{"formula": "RbMgBO3", "sg": "P213", "case": "neutral Rb vacancy, 24-atom cell", "xc": "HSE06 hybrid DFT", "theoretical largest E_g near the Fermi energy [eV]": 5.885, "theoretical ε(lowest unoccupied) − ε(highest occupied) [eV]": 0.000, "total spin moment m_s of the cell [μ_B]": 1, "highest spin magnetic moment among all atomic sites [μ_B]": 0.096}
{"formula": "ordered Mo0.75W0.25SSe", "sg": "Pm", "xc": "rev-vdW-DF2", "strong-absorption onset (α = 10 μm⁻¹) [eV]": 1.800, "power reflection coefficient at 589 nm [%]": 46.47, "refractive index n (λ = 589 nm)": 5.108, "imaginary part of the refractive index at 589 nm": 0.929, "refractive index n (λ = 193 nm)": 1.433, "imaginary part of the refractive index at 193 nm": 2.158}
{"formula": "BaTiO3", "sg": "C222_1", "case": "Sc substitutional on Ba (ScBa) (site 2 of 2), sublattice concentration 1/6", "xc": "r2SCAN meta-GGA", "remark": "doubtful", "energy of substitution [eV]": 0.96}
{"formula": "MgPb4S2Se3", "sg": "R3m", "xc": "vdW-DF2", "electron band mass [m_0]": 0.26}
{"formula": "PdTa2Te6", "sg": "C2/m", "case": "sheet, 1 layer", "xc": "PET-OMAD-S (machine-learned potential)", "remark": "doubtful: it includes the strain energy of another functional's geometry", "heat of formation [eV atom⁻¹]": -0.32}
{"formula": "(111) Ti3Te surface", "sg": "Pm-3m", "case": "7.1 Å thick film", "xc": "mBEEF", "remark": "doubtful: it includes the strain energy of another functional's geometry", "surface energy γ [J/m²]": 1.33}
{"formula": "L12 NbRu3", "sg": "Pm-3m", "case": "Mn substitutional on Nb (MnNb), sublattice concentration 1/8", "xc": "DFT-LDA", "remark": "doubtful: it includes the strain energy of another functional's geometry", "energy of substitution [eV]": 1.29}
{"formula": "Bi3Se3O", "sg": "P6_3/m", "case": "H substitutional on O (HO), sublattice concentration 1/4", "xc": "HISS", "remark": "doubtful", "mean density of states in a window of roughly ±0.4 eV centred on E_F [states/eV per atom]": 0.324}
{"formula": "(10-10) ordered PbSnS1.5Se0.5 surface", "sg": "R-3m", "case": "3.6 Å thick film", "xc": "HSE06 hybrid DFT", "theoretical lowest direct band-gap energy E_dir [eV]": 0.866}
{"formula": "Ta2Ru3Si2", "sg": "R3m", "case": "Pd substitutional on Ru (PdRu) (site 1 of 3), sublattice concentration 1/12", "xc": "r2SCAN meta-GGA", "cell length a [Å]": 4.230, "c-axis length [Å]": 20.84, "avg. dopant–NN distance (11 neighbors) [Å]": 2.752, "relative variation of the volume per atom [%]": 0.557}
{"formula": "ScAgSe2", "sg": "P-3m1", "xc": "mBJ", "theoretical VBM–CBM gap [eV]": 1.28}
{"formula": "In2Al4P3As3", "sg": "P3m1", "case": "Sb substitutional on P (SbP) (site 3 of 3), sublattice concentration 1/12", "xc": "DFT-LDA", "theoretical largest E_g near the Fermi energy [eV]": 0.865, "theoretical ε(lowest unoccupied) − ε(highest occupied) [eV]": 0.865}
{"formula": "RbLiTeCl6", "sg": "P312", "case": "neutral interstitial Li (Li_i), supercell size: 27 atoms", "xc": "r2SCAN meta-GGA", "total spin moment m_s of the cell [μ_B]": 1, "highest spin magnetic moment among all atomic sites [μ_B]": 0.140}
{"formula": "(110) L21 TiPd2In surface", "case": "11.2 Å thick film", "xc": "DFT (PBEsol)", "surface energy γ [J/m²]": 1.50}
{"formula": "Nb4ZnAlC2", "sg": "P-6m2", "case": "neutral Nb vacancy (site 1 of 2), 32-atom cell", "xc": "HSE06 hybrid DFT", "mean density of states in a window of roughly ±0.4 eV centred on E_F [states/eV per atom]": 0.324}
{"formula": "ordered W0.5Mo0.5SeTe", "sg": "Cm", "xc": "MS2", "theoretical VBM–CBM gap [eV]": 0.99}